DFT results

crystal; symmetry; method; remark; result
CsScSnI₆; P312; HSE06; -; "computed direct gap Eg^dir 3.00 eV; computed band gap in the presence of spin-orbit coupling 2.80 eV; computed Eg^dir (with SOC) 2.83 eV"
LaNdCl₆; P-6; HSE06; 4f levels left out; computed direct gap Eg^dir 5.70 eV
CaCrP₂O₇; P2₁/c; HSE06; -; computed direct gap Eg^dir 3.94 eV
Na2BaWF8; P-1; HSE06; -; computed direct gap Eg^dir 2.33 eV
MgMnGe₂O₆; C2/c; HSE06; -; computed direct gap Eg^dir 2.96 eV
Sr₂BiH; P4/nmm; r²SCAN+rVV10; -; "computed direct gap Eg^dir 1.47 eV; computed band gap in the presence of spin-orbit coupling 0.62 eV"
BiSbTe₃; R3m; HSE06; -; "computed direct gap Eg^dir 0.64 eV; computed band gap in the presence of spin-orbit coupling 0.06 eV; computed Eg^dir (with SOC) 0.14 eV"
NaLa₂(CO₃)₃F; P-6m2; HSE06; -; "computed direct gap Eg^dir 6.02 eV; computed band gap in the presence of spin-orbit coupling 6.02 eV"
Cd₂MnS₃; Cm; HSE06; -; computed direct gap Eg^dir 2.59 eV
double perovskite LiBa₂IO₆; -; HSE06; -; "computed direct gap Eg^dir 4.21 eV; computed band gap in the presence of spin-orbit coupling 4.21 eV; computed Eg^dir (with SOC) 4.21 eV"
FrGdZnSe3; Cmcm; HSE06; -; "computed direct gap Eg^dir 3.00 eV; computed band gap in the presence of spin-orbit coupling 2.89 eV"
KBiTe2; R-3m; HSE06; -; "computed direct gap Eg^dir 1.89 eV; computed band gap in the presence of spin-orbit coupling 0.82 eV; computed Eg^dir (with SOC) 0.92 eV"
AuRhF₆; C2/m; HSE06; -; "computed direct gap Eg^dir 0.94 eV; computed band gap in the presence of spin-orbit coupling 0.96 eV; computed Eg^dir (with SOC) 0.97 eV"
CaP3; C2/m; HSE06; -; "computed direct gap Eg^dir 0.08 eV; computed band gap in the presence of spin-orbit coupling 0.08 eV; computed Eg^dir (with SOC) 0.08 eV"
Ag2Sc2NpSe6; C2/m; r²SCAN+rVV10; -; "computed direct gap Eg^dir 1.05 eV; computed band gap in the presence of spin-orbit coupling 0.94 eV"
Pr₂NiO₄; P4₂/ncm; HSE06; 4f levels left out; computed direct gap Eg^dir 3.80 eV
CaV₄O₈; Cm; HSE06; -; computed direct gap Eg^dir 1.45 eV
C₆H₆AgClN₄O₄; P-1; HSE06; -; "computed direct gap Eg^dir 4.86 eV; computed band gap in the presence of spin-orbit coupling 4.73 eV"
CsRbTlSb; Imm2; HSE06; -; "computed direct gap Eg^dir 0.96 eV; computed band gap in the presence of spin-orbit coupling 0.22 eV; computed Eg^dir (with SOC) 0.62 eV"
SbI₃Br₂Cl₆; P-1; HSE06; -; "computed direct gap Eg^dir 2.11 eV; computed band gap in the presence of spin-orbit coupling 2.02 eV; computed Eg^dir (with SOC) 2.04 eV"
KNaTiF6; P312; r2SCAN; -; computed direct gap Eg^dir 5.66 eV
C6H4F2; P21/c; HSE06; -; "computed direct gap Eg^dir 5.13 eV; computed band gap in the presence of spin-orbit coupling 5.01 eV"
TlCeCoS₃; P2₁/m; HSE06; -; computed direct gap Eg^dir 1.55 eV
Ca₄MnN₄; P-1; HSE06; -; computed direct gap Eg^dir 1.38 eV